First-principles data

BaMgCu in P4/nmm / r2SCAN+rVV10 / energy of formation 0.00 eV per atom
AgRhS$_{2}$ in No. 164 / vdW-DF-cx / energy of formation -0.44 eV per atom
Cd2ZnSeTeS in Cc / PBEsol+D3(BJ) / energy of formation -0.46 eV per atom
Hf$_{4}$AsPTe$_{4}$ in No. 12 / BEEF-vdW / energy of formation -0.93 eV per atom
CrGe$_{2}$ in No. 180 / PBEsol / energy of formation 0.00 eV per atom
Y$_{3}$Ir$_{2}$Zn in No. 123 / HSE06 / energy of formation -0.78 eV per atom
Na$_{6}$OTe$_{2}$ in No. 164 / r2SCAN+D3(BJ)-ATM / energy of formation -1.21 eV per atom
TiV$_{2}$SiC$_{4}$ in No. 156 / mBEEF / energy of formation -0.03 eV per atom
BaLa2Ga3 in P4/mmm / r²SCAN / energy of formation -0.53 eV per atom
Hf3IrAl3Si2 in P-62m / r²SCAN / energy of formation -0.76 eV per atom
BaLaTe$_{2}$ in No. 123 / PBEsol / energy of formation -1.63 eV per atom
HgZn$_{3}$S$_{4}$ in No. 156 / r2SCAN+SOC (remark: doubtful: it includes the strain energy of another functional's geometry) / energy of formation -0.78 eV per atom
W$_{2}$CuRuIr$_{2}$Rh$_{2}$ in No. 21 / PBEsol / energy of formation -0.17 eV per atom
SrLaCdIn in No. 216 / PBEsol / energy of formation -0.40 eV per atom
PMCA CZTSe / r²SCAN / energy of formation -0.47 eV per atom [lab value: Cu2ZnSnSe4 (I-4): formation enthalpy = -391.91 kJ/mol (298 K, calorimetry from elements)]
magnesium gallium selenide in No. 111 / PBEsol+D3 / energy of formation -0.78 eV per atom
NaLa$_{2}$CsTe$_{4}$ in No. 10 / r²SCAN / energy of formation -1.67 eV per atom
BeAg2PbS4 in I-4 / PET-OMAD-S (machine-learned potential) / energy of formation -0.33 eV per atom
SrMg$_{6}$Al$_{2}$ in No. 123 / r²SCAN / energy of formation -0.08 eV per atom
BaAgSb in No. 194 / r²SCAN / energy of formation -0.93 eV per atom
TiSiP$_{2}$ in No. 6 / rVV10 / energy of formation -0.49 eV per atom
Ga$_{3}$AlP$_{2}$Sb$_{2}$ in No. 38 / r²SCAN / energy of formation -0.33 eV per atom
Ba$_{2}$SrRuSe$_{6}$ in No. 87 / r²SCAN / energy of formation -1.31 eV per atom
Hf$_{3}$N in No. 182 / HSE06 / energy of formation -1.01 eV per atom
Hf2ZrSe3Te3 in P31m / r²SCAN (remark: doubtful: it includes the strain energy of another functional's geometry) / energy of formation -1.28 eV per atom
Ba$_{2}$ICl$_{3}$ in No. 8 / r²SCAN (remark: doubtful: it includes the strain energy of another functional's geometry) / energy of formation -2.70 eV per atom
SnPb$_{3}$Te$_{4}$ in No. 221 / SG4 / energy of formation -0.33 eV per atom
Ag$_{2}$HgGeS$_{2}$Se$_{2}$ in No. 42 / HSE06 / energy of formation -0.29 eV per atom
PbWF$_{6}$ in No. 148 / r²SCAN / energy of formation -2.43 eV per atom
Ta$_{2}$NbIr in No. 131 / optB88-vdW (remark: doubtful: it includes the strain energy of another functional's geometry) / energy of formation -0.46 eV per atom
K$_{2}$BaSnI$_{6}$ in No. 146 / rev-vdW-DF2 / energy of formation -1.55 eV per atom
MgPdTe in No. 216 / PBEsol / energy of formation -0.67 eV per atom